formula; case; method; remark; result
Ir₄F₂₀ in solid form; molecular crystal, SG P21/c, 2 f.u./primitive cell, hypothetical packing modeled on the Rh analog; r2SCAN-D4//rev-vdW-DF2; "the same calculation in rev-vdW-DF2 missed its lab check on differences between like compounds; melting and decomposition are ignored; the crystal's vibrations may need more k-points"; "vapour pressure at 25 °C expressed as log₁₀(p/Pa) -3.2; vapour pressure at 50 °C expressed as log₁₀(p/Pa) -1.6; vapour pressure at 100 °C expressed as log₁₀(p/Pa) 1.1; vapour pressure at 150 °C expressed as log₁₀(p/Pa) 3.1; sublimation temperature at 1 Torr vapor pressure 397 K"
solid C3H12BN (SMILES [BH3-][N+](C)(C)C); molecular solid, R3m, 1 f.u. per primitive cell; rev-vdW-DF2; "this method missed its lab check on differences between like compounds; melting and decomposition are ignored; this functional's sublimation energies depend on the pseudopotentials"; "vapour pressure at 0 °C expressed as log₁₀(p/Pa) 0.5; vapour pressure at 25 °C expressed as log₁₀(p/Pa) 1.6; vapour pressure at 50 °C expressed as log₁₀(p/Pa) 2.5; vapour pressure at 100 °C expressed as log₁₀(p/Pa) 4.0; sublimation temperature at 1 Torr vapor pressure 313 K"
solid SiF4; molecular crystal, space group I-43m, 1 formula unit per primitive cell, hypothetical packing copied from the Ge analogue; PBE0-D4//rev-vdW-DF2; "the same calculation in rev-vdW-DF2 missed its lab check on differences between like compounds; melting and decomposition are ignored"; "vapour pressure at -175 °C expressed as log₁₀(p/Pa) -6.7; vapour pressure at -125 °C expressed as log₁₀(p/Pa) -0.1; vapour pressure at -75 °C expressed as log₁₀(p/Pa) 3.1; vapour pressure at 25 °C expressed as log₁₀(p/Pa) 6.2; sublimation temperature at 1 Torr vapor pressure 179 K"
solid Ga(NH3)Cl3; molecular crystal, space group Pbca, 8 formula units per primitive cell, hypothetical packing copied from the Al analogue; PBE0-D4//rev-vdW-DF2; "the same calculation in rev-vdW-DF2 missed its lab check on differences between like compounds; melting and decomposition are ignored; a free molecule has an imaginary mode"; "vapour pressure at 25 °C expressed as log₁₀(p/Pa) -5.1; vapour pressure at 100 °C expressed as log₁₀(p/Pa) -1.1; vapour pressure at 150 °C expressed as log₁₀(p/Pa) 0.8; vapour pressure at 200 °C expressed as log₁₀(p/Pa) 2.2; sublimation temperature at 1 Torr vapor pressure 469 K"
solid Mo(C5H12N2S)(CO)5 (C5H12N2S has SMILES CN(C)C(=S)N(C)C); molecular solid crystallizing in P21/c, primitive cell containing 4 formula units; r2SCAN-D4//rev-vdW-DF2; "the same calculation in rev-vdW-DF2 missed its lab check on differences between like compounds; melting and decomposition are ignored; this method overstates metal-organics' vapor pressures, on average over tenfold"; "vapour pressure at 25 °C expressed as log₁₀(p/Pa) -2.2; vapour pressure at 75 °C expressed as log₁₀(p/Pa) 0.8; vapour pressure at 125 °C expressed as log₁₀(p/Pa) 3.0; vapour pressure at 175 °C expressed as log₁₀(p/Pa) 4.7; sublimation temperature at 1 Torr vapor pressure 377 K"
solid NbOCl3; chain structure, space group P-421m, 4 formula units per primitive cell; PBE0-D4//rev-vdW-DF2; "the same calculation in rev-vdW-DF2 missed its lab check on differences between like compounds; melting and decomposition are ignored; the crystal's vibrations may need more k-points"; "vapour pressure at 25 °C expressed as log₁₀(p/Pa) -3.6; vapour pressure at 125 °C expressed as log₁₀(p/Pa) 1.2; vapour pressure at 175 °C expressed as log₁₀(p/Pa) 2.8; vapour pressure at 225 °C expressed as log₁₀(p/Pa) 4.0; sublimation temperature at 1 Torr vapor pressure 426 K"
solid Ru(C5H5)2; molecular crystal, space group Pnma, 4 formula units per primitive cell; r2SCAN-D4//rev-vdW-DF2; "the same calculation in rev-vdW-DF2 missed its lab check on differences between like compounds; melting and decomposition are ignored; this method overstates metal-organics' vapor pressures, on average over tenfold"; "vapour pressure at 25 °C expressed as log₁₀(p/Pa) 0.8; vapour pressure at 75 °C expressed as log₁₀(p/Pa) 2.8; vapour pressure at 125 °C expressed as log₁₀(p/Pa) 4.2; sublimation temperature at 1 Torr vapor pressure 329 K"
solid Co(C5Me5)2; molecular crystal, space group Cmce, 2 formula units per primitive cell; r2SCAN-D4//rev-vdW-DF2; "the same calculation in rev-vdW-DF2 missed its lab check on differences between like compounds; melting and decomposition are ignored; this method overstates metal-organics' vapor pressures, on average over tenfold; the crystal has an imaginary mode; a very soft mode may overstate the entropy and pressure"; "vapour pressure at 25 °C expressed as log₁₀(p/Pa) -1.0; vapour pressure at 100 °C expressed as log₁₀(p/Pa) 2.5; vapour pressure at 150 °C expressed as log₁₀(p/Pa) 4.1; vapour pressure at 200 °C expressed as log₁₀(p/Pa) 5.3; sublimation temperature at 1 Torr vapor pressure 364 K"
solid W(C2HF2N)(CO)5 (C2HF2N has SMILES [C-]#[N+]C(F)F); molecular crystal, SG P-1, 2 f.u./primitive cell, hypothetical packing modeled on the Cr analog; r2SCAN-D4//rev-vdW-DF2; "the same calculation in rev-vdW-DF2 missed its lab check on differences between like compounds; melting and decomposition are ignored; this method overstates metal-organics' vapor pressures, on average over tenfold; a very soft mode may overstate the entropy and pressure"; "vapour pressure at -50 °C expressed as log₁₀(p/Pa) -2.2; vapour pressure at 0 °C expressed as log₁₀(p/Pa) 1.7; vapour pressure at 25 °C expressed as log₁₀(p/Pa) 3.2; vapour pressure at 50 °C expressed as log₁₀(p/Pa) 4.4; sublimation temperature at 1 Torr vapor pressure 280 K"
solid Sn(C4H10Se)2Cl4 (C4H10Se has SMILES CC[Se]CC); molecular solid crystallizing in P21/c, primitive cell containing 2 formula units; r2SCAN+rVV10//rev-vdW-DF2; "the same calculation in rev-vdW-DF2 missed its lab check on differences between like compounds; melting and decomposition are ignored"; "vapour pressure at 25 °C expressed as log₁₀(p/Pa) -8.8; vapour pressure at 175 °C expressed as log₁₀(p/Pa) 0.4; vapour pressure at 225 °C expressed as log₁₀(p/Pa) 2.2; vapour pressure at 275 °C expressed as log₁₀(p/Pa) 3.7; sublimation temperature at 1 Torr vapor pressure 495 K"
solid Ga2(C2H7N2)2H4 (C2H7N2 has SMILES CN(C)[NH-]); molecular crystal, space group Cc, 2 formula units per primitive cell; PBE0-D4//rev-vdW-DF2; "the same calculation in rev-vdW-DF2 missed its lab check on differences between like compounds; melting and decomposition are ignored; this method overstates metal-organics' vapor pressures, on average over tenfold"; "vapour pressure at 25 °C expressed as log₁₀(p/Pa) -1.4; vapour pressure at 75 °C expressed as log₁₀(p/Pa) 1.1; vapour pressure at 125 °C expressed as log₁₀(p/Pa) 2.9; sublimation temperature at 1 Torr vapor pressure 374 K"
solid Ga(C7H9N)Cl2H (C7H9N has SMILES Cc1cncc(C)c1); molecular solid crystallizing in P21/c, primitive cell containing 4 formula units; PBE0-D4//rev-vdW-DF2; "the same calculation in rev-vdW-DF2 missed its lab check on differences between like compounds; melting and decomposition are ignored; this method overstates metal-organics' vapor pressures, on average over tenfold"; "vapour pressure at 25 °C expressed as log₁₀(p/Pa) -3.6; vapour pressure at 100 °C expressed as log₁₀(p/Pa) 0.4; vapour pressure at 150 °C expressed as log₁₀(p/Pa) 2.3; vapour pressure at 200 °C expressed as log₁₀(p/Pa) 3.8; sublimation temperature at 1 Torr vapor pressure 418 K"
solid In2(C2H6NO)2(Me)4 (C2H6NO has SMILES CN(C)[O-]); molecular crystal, SG P21/c, 2 f.u./primitive cell, hypothetical packing modeled on the Ga analog; rev-vdW-DF2; "this method missed its lab check on differences between like compounds; melting and decomposition are ignored; this method overstates metal-organics' vapor pressures, on average over tenfold; the real compound may be bridged, and far less volatile; this functional's sublimation energies depend on the pseudopotentials"; "vapour pressure at 25 °C expressed as log₁₀(p/Pa) -1.0; vapour pressure at 75 °C expressed as log₁₀(p/Pa) 1.6; vapour pressure at 125 °C expressed as log₁₀(p/Pa) 3.5; sublimation temperature at 1 Torr vapor pressure 360 K"
solid Ni(C4H10O2PS2)2 (C4H10O2PS2 has SMILES CCOP(=S)([S-])OCC); molecular solid crystallizing in P21/c, primitive cell containing 2 formula units; PBE0-D4//rev-vdW-DF2; "the same calculation in rev-vdW-DF2 missed its lab check on differences between like compounds; melting and decomposition are ignored; this method overstates metal-organics' vapor pressures, on average over tenfold; a very soft mode may overstate the entropy and pressure"; "vapour pressure at 25 °C expressed as log₁₀(p/Pa) -5.1; vapour pressure at 125 °C expressed as log₁₀(p/Pa) 1.3; vapour pressure at 175 °C expressed as log₁₀(p/Pa) 3.3; vapour pressure at 225 °C expressed as log₁₀(p/Pa) 5.0; sublimation temperature at 1 Torr vapor pressure 418 K"
solid Zr2(C6H18N4Si)2(NMe2)4 (C6H18N4Si has SMILES CN(C)[Si]([N-2])(N(C)C)N(C)C); molecular solid crystallizing in C2/c, primitive cell containing 2 formula units; r2SCAN+rVV10//rev-vdW-DF2; "the same calculation in rev-vdW-DF2 missed its lab check on differences between like compounds; melting and decomposition are ignored"; "vapour pressure at 25 °C expressed as log₁₀(p/Pa) -11.8; vapour pressure at 175 °C expressed as log₁₀(p/Pa) -1.2; vapour pressure at 225 °C expressed as log₁₀(p/Pa) 0.8; vapour pressure at 275 °C expressed as log₁₀(p/Pa) 2.6; sublimation temperature at 1 Torr vapor pressure 535 K"
solid Ni(S2CNEt2)2; molecular solid crystallizing in P21/c, primitive cell containing 2 formula units; r2SCAN-D4//rev-vdW-DF2; "the same calculation in rev-vdW-DF2 missed its lab check on differences between like compounds; melting and decomposition are ignored; this method overstates metal-organics' vapor pressures, on average over tenfold"; "vapour pressure at 25 °C expressed as log₁₀(p/Pa) -8.4; vapour pressure at 225 °C expressed as log₁₀(p/Pa) 2.1; vapour pressure at 275 °C expressed as log₁₀(p/Pa) 3.5; vapour pressure at 325 °C expressed as log₁₀(p/Pa) 4.7; sublimation temperature at 1 Torr vapor pressure 499 K"
solid W4Cl16S4; molecular crystal, space group P21/c, 2 formula units per primitive cell; r2SCAN-D4//rev-vdW-DF2; "the same calculation in rev-vdW-DF2 missed its lab check on differences between like compounds; melting and decomposition are ignored"; "vapour pressure at 0 °C expressed as log₁₀(p/Pa) 1.4; vapour pressure at 25 °C expressed as log₁₀(p/Pa) 2.5; vapour pressure at 50 °C expressed as log₁₀(p/Pa) 3.5; vapour pressure at 100 °C expressed as log₁₀(p/Pa) 5.0; sublimation temperature at 1 Torr vapor pressure 289 K"
solid SiH3I; molecular crystal, space group P21/c, 4 formula units per primitive cell; r2SCAN-D4//rev-vdW-DF2; "the same calculation in rev-vdW-DF2 missed its lab check on differences between like compounds; melting and decomposition are ignored"; "vapour pressure at -100 °C expressed as log₁₀(p/Pa) 2.4; vapour pressure at -50 °C expressed as log₁₀(p/Pa) 4.8; vapour pressure at 0 °C expressed as log₁₀(p/Pa) 6.3; vapour pressure at 25 °C expressed as log₁₀(p/Pa) 6.8; sublimation temperature at 1 Torr vapor pressure 169 K"
solid Co(iPr-amd)2; molecular crystal, SG C2/c, 2 f.u./primitive cell, disordered structure treated as ordered; PBE0-D4//rev-vdW-DF2; "the same calculation in rev-vdW-DF2 missed its lab check on differences between like compounds; melting and decomposition are ignored; this method overstates metal-organics' vapor pressures, on average over tenfold"; "vapour pressure at 25 °C expressed as log₁₀(p/Pa) 3.0; vapour pressure at 75 °C expressed as log₁₀(p/Pa) 5.4; vapour pressure at 125 °C expressed as log₁₀(p/Pa) 7.2; sublimation temperature at 1 Torr vapor pressure 283 K"
solid Rh2(C11H19N2)4 (C11H19N2 has SMILES CC(C)(C)c1cc(C(C)(C)C)[n-]n1); molecular solid crystallizing in C2/c, primitive cell containing 2 formula units; rev-vdW-DF2; "this method missed its lab check on differences between like compounds; melting and decomposition are ignored; this method overstates metal-organics' vapor pressures, on average over tenfold; this functional's sublimation energies depend on the pseudopotentials"; "vapour pressure at 25 °C expressed as log₁₀(p/Pa) -13.1; vapour pressure at 250 °C expressed as log₁₀(p/Pa) 0.4; vapour pressure at 300 °C expressed as log₁₀(p/Pa) 1.9; vapour pressure at 350 °C expressed as log₁₀(p/Pa) 3.2; sublimation temperature at 1 Torr vapor pressure 580 K"
solid C8H12O8Si (SMILES CC(=O)O[Si](OC(C)=O)(OC(C)=O)OC(C)=O); molecular crystal, space group P-421c, 2 formula units per primitive cell; r2SCAN-D4//rev-vdW-DF2; "the same calculation in rev-vdW-DF2 missed its lab check on differences between like compounds; melting and decomposition are ignored"; "vapour pressure at 25 °C expressed as log₁₀(p/Pa) -2.1; vapour pressure at 75 °C expressed as log₁₀(p/Pa) 0.9; vapour pressure at 125 °C expressed as log₁₀(p/Pa) 3.1; vapour pressure at 175 °C expressed as log₁₀(p/Pa) 4.8; sublimation temperature at 1 Torr vapor pressure 374 K"
solid Ru(C5F5)(C5H5) (C5F5 has SMILES Fc1c(F)c(F)[c-](F)c1F); molecular crystal, SG P21/m, 2 f.u./primitive cell, hypothetical packing modeled on the Fe analog; rev-vdW-DF2; "this method missed its lab check on differences between like compounds; melting and decomposition are ignored; this method overstates metal-organics' vapor pressures, on average over tenfold; this functional's sublimation energies depend on the pseudopotentials"; "vapour pressure at 0 °C expressed as log₁₀(p/Pa) -0.4; vapour pressure at 25 °C expressed as log₁₀(p/Pa) 0.9; vapour pressure at 50 °C expressed as log₁₀(p/Pa) 2.0; vapour pressure at 100 °C expressed as log₁₀(p/Pa) 3.6; sublimation temperature at 1 Torr vapor pressure 327 K"
solid In(iPr-amd)2Cl; molecular solid crystallizing in C2/c, primitive cell containing 2 formula units; r2SCAN-D4//rev-vdW-DF2; "the same calculation in rev-vdW-DF2 missed its lab check on differences between like compounds; melting and decomposition are ignored; this method overstates metal-organics' vapor pressures, on average over tenfold"; "vapour pressure at 25 °C expressed as log₁₀(p/Pa) -3.1; vapour pressure at 125 °C expressed as log₁₀(p/Pa) 2.4; vapour pressure at 175 °C expressed as log₁₀(p/Pa) 4.2; vapour pressure at 225 °C expressed as log₁₀(p/Pa) 5.6; sublimation temperature at 1 Torr vapor pressure 392 K"
solid Zr(C7H7)(C5H5) (C7H7 has SMILES C1=CC=C[CH-]C=C1); molecular crystal in the Pnma structure, primitive cell containing 4 formula units; r2SCAN-D4//rev-vdW-DF2; "the same calculation in rev-vdW-DF2 missed its lab check on differences between like compounds; melting and decomposition are ignored; this method overstates metal-organics' vapor pressures, on average over tenfold; a very soft mode may overstate the entropy and pressure"; "vapour pressure at 25 °C expressed as log₁₀(p/Pa) -0.5; vapour pressure at 75 °C expressed as log₁₀(p/Pa) 1.7; vapour pressure at 125 °C expressed as log₁₀(p/Pa) 3.4; vapour pressure at 175 °C expressed as log₁₀(p/Pa) 4.7; sublimation temperature at 1 Torr vapor pressure 359 K"